According to transition-state theory with Eckart tunneling on ωB97M-V//ωB97X-D3(BJ), the protonolysis channel of the gas-phase ZrF₄ + CH₃CH(CH₃)OH reaction leading to Zr(CH₃CH(CH₃)O)F₃ + HF (remark: this method missed its lab check on rates; overstated, as the saddle lies below the reactants) has a log₁₀ of the second-order rate constant (cm³ molecule⁻¹ s⁻¹) in the infinite-pressure limit at 100 °C of -14.1, a log₁₀ of the second-order rate constant (cm³ molecule⁻¹ s⁻¹) in the infinite-pressure limit at 200 °C of -14.2, a log₁₀ of the second-order rate constant (cm³ molecule⁻¹ s⁻¹) in the infinite-pressure limit at 300 °C of -14.4 and a log₁₀ of the second-order rate constant (cm³ molecule⁻¹ s⁻¹) in the infinite-pressure limit at 400 °C of -14.5. At the transition-state theory with Eckart tunneling on r²SCAN-D4//ωB97X-D3(BJ) level, the gas-phase ligand exchange Ru(CH3)Cp(CO)2 + AlCl3 → RuCpCl(CO)2 + Al(CH3)Cl2 (remark: not checked against measurements) shows a log₁₀ of the second-order rate constant (cm³ molecule⁻¹ s⁻¹) in the infinite-pressure limit at 100 °C of -21.7, a log₁₀ of the second-order rate constant (cm³ molecule⁻¹ s⁻¹) in the infinite-pressure limit at 200 °C of -20.4, a log₁₀ of the second-order rate constant (cm³ molecule⁻¹ s⁻¹) in the infinite-pressure limit at 300 °C of -19.5 and a log₁₀ of the second-order rate constant (cm³ molecule⁻¹ s⁻¹) in the infinite-pressure limit at 400 °C of -18.8. According to transition-state theory with Eckart tunneling on PW6B95-D3(BJ)//ωB97X-D3(BJ), Nb(OH)₂F₃ + H₂O → Nb(OH)₃F₂ + HF (gas-phase protonolysis) (remark: the same calculation in ωB97M-V missed its lab check on rates; a lower saddle may exist) has a log₁₀ of the second-order rate constant (cm³ molecule⁻¹ s⁻¹) in the infinite-pressure limit at 100 °C of -15.7, a log₁₀ of the second-order rate constant (cm³ molecule⁻¹ s⁻¹) in the infinite-pressure limit at 200 °C of -15.2, a log₁₀ of the second-order rate constant (cm³ molecule⁻¹ s⁻¹) in the infinite-pressure limit at 300 °C of -14.9 and a log₁₀ of the second-order rate constant (cm³ molecule⁻¹ s⁻¹) in the infinite-pressure limit at 400 °C of -14.6. At the transition-state theory with Eckart tunneling on PBE0-D3(BJ)//ωB97X-D3(BJ) level, the exchange reaction TaH₂(CH₃)Cl₂(g) + SiH₄(g) → TaH₃Cl₂(g) + SiH₃CH₃(g) (remark: not checked against measurements) shows a log₁₀ of the second-order rate constant (cm³ molecule⁻¹ s⁻¹) in the infinite-pressure limit at 100 °C of -25.1, a log₁₀ of the second-order rate constant (cm³ molecule⁻¹ s⁻¹) in the infinite-pressure limit at 200 °C of -22.7, a log₁₀ of the second-order rate constant (cm³ molecule⁻¹ s⁻¹) in the infinite-pressure limit at 300 °C of -21.2 and a log₁₀ of the second-order rate constant (cm³ molecule⁻¹ s⁻¹) in the infinite-pressure limit at 400 °C of -20.1.